HSE06 run on monoclinic HfO2 (P2_1/c), Br substitutional on O, O site with Hf coordination number 3 and average bond distance 2.08 Å, supercell moment 1 μB for charge +4, 0 μB for charge +3 (remark: it has rearranged away from the named sites; one charge is never the lowest (negative U)) finished: mass-weighted structural difference ΔQ = (Σ m_i ΔR_i²)^½ between charge states +4 and +3 = 3.58 amu^½ Å, largest atom displacement on changing charge state, +4/+3 = 0.19 angstrom